DFT results

zinc-blende AlAs, Al-vacancy-assisted migration of Al-site Zn, charge state -4 | DFT (r2SCAN) (remark: The guest and the vacancy have formal charges of one sign, so they may repel, and be kept together only by the definition) | ΔE$_m$ for 3D migration 1.77 eV | highest solute-jump saddle-point energy E$_{sp}$ 1.49 eV
tetragonal SiSe$_2$ [I$\bar{4}$2d], Se-site N (NSe) | r2SCAN+rVV10 with HSE06 band edges (remark: further charges may be stable) | number of unpaired electrons in the 0 charge state 1 | number of unpaired electrons in the -1 charge state 0.00
monoclinic HfZrO$_4$ [Pc], Hf-site La next to Zr-site La (LaHf–LaZr), an ordered alloy | hybrid DFT (HSE06) (remark: the host may rearrange around La_Hf–La_Zr(+2)) | net spin moment at charge +2 2 μB
monoclinic C$_{12}$H$_{12}$CaN$_2$O$_8$ [P2$_1$/c], O monovacancy (VO), site 4e at 0.46 0.58 0.28, in equilibrium with the phases into which the crystal would decompose | r2SCAN+rVV10 with HSE06 band edges (remark: Its formation energy is below zero at every Fermi level, so either the crystal takes up this defect in bulk, or a competing phase that would limit it isn't listed) | defect formation energy of the 0 charge state for E$_F$ at the valence band edge -1.53 eV
orthorhombic BaY$_2$CuO$_5$(001) surface [Pnma], top layer Ba, then O, from the bulk band edges | DFT (r2SCAN) | ionization potential 3.88 eV
α-Al$_2$O$_3$ [R$\bar{3}$c], Al-site Si next to Al-site Ti (SiAl–TiAl) | PBE0 (remark: some electrons of Si_Al(-2) may be the host's own) | pairing energy for Si$_{Al}^{-2}$ + Ti$_{Al}^{-1}$ ⇌ (Si$_{Al}$-Ti$_{Al}$)$^{-3}$ (energy cost of separating the pair) -0.08 eV
monoclinic ScRe$_2$O$_6$(001) surface [P2$_1$/c], top layer O, then O and Re | DFT (r2SCAN) | E$_{surf}$ 1.78 J/m2
monoclinic Ga$_2$Ge$_2$O$_7$(100) surface [P2$_1$/c], top layer O, then Ga, from the bulk band edges | DFT (r2SCAN) | ionization potential 8.97 eV
triclinic PtSi$_3$As$_2$ [P1], H in an interstitial position (H$_{i}$) | hybrid DFT (HSE06) | (+1/0) donor level above the valence band 0.76 eV | (+1/0) donor level below the conduction band 0.00 eV
triclinic GaAl$_3$O$_6$ [P$\bar{1}$], neutral O monovacancy (VO), site 2i at 0.26 0.51 0.0, O-rich | DFT (r2SCAN) | ΔE$_f$ 5.44 eV
tetragonal Zr$_4$N$_3$(100) surface [I4/mmm], top layer Zr$_4$N$_3$, then Zr$_4$N$_3$ | DFT (r2SCAN) | work function 2.70 eV
cubic CoSbS(210) surface [P2$_1$3], top layer Co, then Sb$_2$S$_2$, from the bulk band edges | hybrid DFT (HSE06) | electron affinity χ 4.04 eV
cubic In$_8$As$_7$P [F$\bar{4}$3m], neutral P monovacancy (VP), P-rich | r2SCAN+rVV10 | ΔE$_f$ 2.78 eV
CoRhMnAl [Fm$\bar{3}$m], random solid solution | DFT (r2SCAN) | average Co–Mn nearest-neighbor distance 2.50 Å | average Co–Al nearest-neighbor distance 2.52 Å | average Rh–Mn nearest-neighbor distance 2.57 Å | average Rh–Al nearest-neighbor distance 2.56 Å
monoclinic C$_{16}$H$_6$O$_8$Zn$_2$(10$\bar{1}$) surface [C2/c], top layer O, then CO and H, from the bulk band edges | hybrid DFT (HSE06) | ionization potential 8.79 eV
monoclinic MnVS$_4$ [C2/m] | r2SCAN+rVV10 | E$_{exf}$ 22.9 meV Å⁻² | exfoliation energy 74 meV atom⁻¹ | single-layer electronic density of states at the Fermi energy 0.20 per eV per atom | valence–conduction band overlap in the monolayer 0.69 eV | single-layer work function Φ 6.01 eV
C15 LaRh$_2$(111) surface [Fd$\bar{3}$m], top layer a half layer of Rh, then La | DFT (r2SCAN) | isotropic part of the surface stress tensor (positive for tension) 2.7 N/m
cubic Sr$_2$NF [Fd$\bar{3}$m], N monovacancy (VN) | r2SCAN with HSE06 band edges | luminescence band width at room temperature for capture of a hole by the defect with charge +1 0.42 eV
tetragonal Mo$_5$Si$_3$, dilute solid solution of iron | DFT (r2SCAN) (remark: it replaces Mo) | solution energy E$_{sol}$ at solute saturation 0.26 eV | relaxation volume ΔV$_{rel}$ -3.6 Å³ per solute atom | solute magnetic moment 2.5 μB
Cd2GeSiP4 [I-4], (101) surface, ending in half a plane of P over Cd | DFT (r2SCAN) | mean surface excess energy per unit area 0.89 J/m2 | E − E$_{VBM}$ of occupied surface states 0.23 eV | unoccupied surface-state position below the conduction band edge 0.93 eV | mean tensile surface stress averaged over in-plane directions 1.5 N/m
hexagonal ScRh$_6$P$_4$ [P$\bar{6}$], dilute solid solution of manganese | DFT (r2SCAN) (remark: it replaces Rh; with a chemical potential of -0.95 eV for the replaced atom) | enthalpy of solution from the pure element -0.62 eV
tetragonal Ag$_2$HgSiS$_4$ [I$\bar{4}$2m], Si monovacancy (VSi), in the growth that favours it most | r2SCAN with HSE06 band edges | formation energy (E$_F$ = E$_g$/2) 2.08 eV
kesterite Cu2ZnSnSe4 [I-4], Mg on Cu's site, site 2c at 0 0.5 0.25 | hybrid DFT (HSE06) | (+1/0) donor level above the valence band 0.99 eV | (+1/0) donor level below the conduction band 0.00 eV
Ru2NbAl [Fm-3m], neutral Ru vacancy, Ru-rich | DFT (r2SCAN) | ΔE$_f$ without atomic relaxation 3.08 eV | change in net magnetisation 0.0 μB